Calculated properties

compound	symmetry	case	method	mean atomic volume [Å3/atom]
trigonal YAl4BN6	P3m1, no. 156	-	PET-MAD-S 1.6 (machine-learned potential)	11
triclinic Cu2ZnSnSTe3	P1, no. 1	-2.4% uniaxial strain along [001]	PBEsol	25